[r²SCAN ΔSCF on r²SCAN+rVV10 geometries] non-crystalline SiO2 carrying 4.1 OH per nm² of surface, C atom (in C6H16NSi; bonded to 3 H and C; one of 4 alike) of reacted SiH3(NiPr2) (split into C6H16NSi (on O) and H (on Si)), surface concentration Γ = 0.69 nm⁻² (remark: not checked against measurements; one small patch, and a learned potential made the glass; the surface is metastable, as it has a lower form; other products may be lower): chemical shift ΔEb of the carbon 1s binding energy relative to carbon bonded to 3 hydrogen atoms and to carbon in SiH3(NiPr2) vapour = -0.20 eV, C 1s chemical shift in the initial-state approximation, referenced to carbon bonded to 3 H and one C in the free SiH3(NiPr2) molecule = 0.57 eV, C 1s final-state shift vs. C with 3 H and one C as nearest neighbors in SiH3(NiPr2) vapor = -0.77 eV